Simulation summary

near-interface Mo_Al in an a-Al2O3/a-InGaZnO4 stack, d = 0.6 Å from interface 2 into a-Al2O3, local coordination 4 × O by HISS (remark: one site in one model; includes a wider rearrangement of the stack; not converged with the cell's size; the same calculation in HSE06 missed its lab check) → transition level above valence band of amorphous InGaZnO4 (+2/+1) 3.30 eV
near-interface N_O in an a-SiO2/a-InGaZnO4 stack, within non-crystalline InGaZnO4, 1.3 Å from interface no. 1 by HISS (remark: one site in one model; includes a wider rearrangement of the stack; a lower state of another sort isn't counted; an unsure charge correction; its depth differs with its charge; the same calculation in HSE06 missed its lab check) → transition level above valence band of amorphous InGaZnO4 (+7/+5) 1.02 eV, transition level above valence band of amorphous InGaZnO4 (+5/+3) 2.25 eV
near-interface Ga vacancy in an a-HfO2/a-InGaZnO4 stack, within non-crystalline InGaZnO4, 1.0 Å from interface no. 1 by TASK (remark: one site in one model; a metastable level in HSE06; the glass itself may hold the carrier; includes a wider rearrangement of the stack; an unsure charge correction; the same calculation in HSE06 missed its lab check) → transition level above valence band of amorphous InGaZnO4 (+3/+2) 0.23 eV